Simulation summary

Q: What does r²SCAN with HSE06 band edges give for the N$_{\mathrm{As}}$ defect in CuAu-ordered GaAlAs$_{2}$ (an ordered alloy, in the growth that favours it most, with chemical potentials relative to the elements of -2.91 eV for N and -0.9 eV for As) (remark: not checked against measurements)?
A: The E$_{f}$(q = 0, E$_{F}$ = E$_{VBM}$) is 2.70 eV, the E$_{f}$(q = -1, E$_{F}$ = E$_{VBM}$) is 4.57 eV, the E$_{f}$(q = -2, E$_{F}$ = E$_{VBM}$) is 6.57 eV and the formation energy with the Fermi level at midgap is 2.70 eV.

Q: What does r²SCAN with HSE06 band edges give for interstitial N in 4H-SiC [P63mc] (in the growth that favours it most, with chemical potentials relative to the elements of -1.79 eV for N) (remark: a lower state may be missing; an unsure finite-size correction; not checked against measurements)?
A: The E$_{f}$(q = +3, E$_{F}$ = E$_{VBM}$) is 4.86 eV.

Task: estimate the r²SCAN with HSE06 band edges result for the Si$_{\mathrm{O}}$ defect in bixbyite diindium trioxide [Ia$\bar{3}$] (in the growth that favours it most, with chemical potentials relative to the elements of -3.03 eV for Si and -3.07 eV for O) (remark: an unsure finite-size correction; not checked against measurements).
Answer: E$_{f}$(q = +6, E$_{F}$ = E$_{VBM}$) -9.21 eV, E$_{f}$(q = +5, E$_{F}$ = E$_{VBM}$) -7.43 eV, E$_{f}$(q = +4, E$_{F}$ = E$_{VBM}$) -5.72 eV and formation energy with the Fermi level at midgap -1.40 eV

Q: What does r²SCAN with HSE06 band edges give for the Mg$_{\mathrm{Al}}$ defect in Al$_{7}$BN$_{8}$ [Cm] (an ordered alloy, on the 4b site with 4 N neighbours at a mean 1.90 Å, in the growth that favours it most, with chemical potentials relative to the elements of -0.85 eV for Mg and -2.23 eV for Al) (remark: a lower state may be missing; the host itself is unstable; the chemical potentials are unsure; not checked against measurements)?
A: The E$_{f}$(q = -1, E$_{F}$ = E$_{VBM}$) is 2.98 eV and the formation energy with the Fermi level at midgap is 0.44 eV.

Q: What does r²SCAN with HSE06 band edges give for the K$_{\mathrm{i}}$ defect in polar orthorhombic zirconium(IV) oxide (in the growth that favours it most, with chemical potentials relative to the elements of -0.1 eV for K) (remark: a lower state may be missing; not checked against measurements)?
A: The E$_{f}$(q = +1, E$_{F}$ = E$_{VBM}$) is 2.54 eV and the formation energy with the Fermi level at midgap is 5.29 eV.

Task: estimate the r²SCAN with HSE06 band edges result for the In$_{\mathrm{Si}}$ defect in disilicon dinitride oxide [Cmc2$_{1}$] (in the growth that favours it most, with chemical potentials relative to the elements of 0 eV for In and -1.69 eV for Si) (remark: not converged with the cell's size; an unsure finite-size correction; not checked against measurements).
Answer: E$_{f}$(q = +3, E$_{F}$ = E$_{VBM}$) 5.06 eV, E$_{f}$(q = -3, E$_{F}$ = E$_{VBM}$) 17.51 eV and E$_{f}$(q = -4, E$_{F}$ = E$_{VBM}$) 25.04 eV

Q: What does r²SCAN+rVV10 with HSE06 band edges give for the Zn$_{\mathrm{i}}$ defect in zincblende indium monophosphide (in the growth that favours it most, with chemical potentials relative to the elements of 0 eV for Zn) (remark: a lower state may be missing; not checked against measurements)?
A: The E$_{f}$(q = +2, E$_{F}$ = E$_{VBM}$) is -0.12 eV and the formation energy with the Fermi level at midgap is 1.30 eV.

Q: What does r²SCAN with HSE06 band edges give for the Mn$_{\mathrm{i}}$ defect in rutile tin(IV) oxide [P4$_{2}$/mnm] (in the growth that favours it most, with chemical potentials relative to the elements of -1.28 eV for Mn) (remark: a lower state may be missing; not checked against measurements)?
A: The E$_{f}$(q = +2, E$_{F}$ = E$_{VBM}$) is -2.99 eV.